First-principles data

crystal & system & method & remark & result \\
\hline
ferroelectric orthorhombic HfO$_{2}$ & H$_{\mathrm{i}}$ defect, charge -1, C1 symmetry, local vibrational mode: the highest of 3 & DFT (r2SCAN) & - & harmonic wavenumber 1596 cm-1; harmonic wavenumber (96-site cell, one k-point) 1596 cm-1; harmonic wavenumber (D in place of the defect's H) 1139 cm-1 \\
the reaction H2* → 2 H* on Si-terminated ZrSi2(021) (axes c < a < b) & - & harmonic transition-state theory on r2SCAN+rVV10//rev-vdW-DF2 & the same calculation in rev-vdW-DF2 missed its lab check on barriers & log10 of the forward rate constant in s⁻¹ (200 °C) 10.7; log10 of the forward rate constant in s⁻¹ (300 °C) 11.1; log10 of the forward rate constant in s⁻¹ (400 °C) 11.3; log10 of the backward rate constant in s⁻¹ (300 °C, per site at unit coverages) 1.0; log10 of the reaction probability per collision from the gas (300 °C) -2.7 \\